rearranged form of bare monoclinic HfO2(001), after adsorbing 0.9 HF per nm², reaction HF(g) → HF(surface, split or whole), 1.05 nm² cell
functional: HSE06//r2SCAN+rVV10
remark: not checked against measurements
average ΔE of reaction over the coverage range from zero to the present coverage: -2.62 eV

AlN(10-10), with one NH2 on each top Al and one H on each top N, after replacing 2.2 NH2 per nm² by Cl, reaction NH2(surface) + HCl(g) → Cl(surface) + NH3(g), 0.93 nm² cell
functional: r2SCAN+rVV10
remark: not checked against measurements
average ΔE of reaction over the coverage range from zero to the present coverage: -1.04 eV
average reaction energy from 1.1 per nm² to this coverage: -1.03 eV

H-adsorbed Si(100) (θ = 8.5 H/nm², clean starting surface: p(2×2), buckled dimers), reaction H(g) → H(surface), 1.18 nm² cell
functional: HSE06//r2SCAN+rVV10
remark: r2SCAN+rVV10 missed its lab check on metals; a rebuilt layer, which a real surface needn't reach
average ΔE of reaction over the coverage range from zero to the present coverage: -3.15 eV

rearranged form of amorphous Si3N4 with F and NH, after replacing 2.6 N per nm² by 3 F each, reaction N(surface) + 3 HF(g) → 3 F(surface) + NH3(g), 1.16 nm² cell
functional: RPBE//r2SCAN+rVV10
remark: not checked against measurements; a rebuilt layer, which a real surface needn't reach; its edge-sharing tetrahedra may be unusually reactive; one patch of a glass that a learned potential made
average ΔE of reaction over the coverage range from zero to the present coverage: -3.44 eV
average reaction energy from 1.7 per nm² to this coverage: -2.86 eV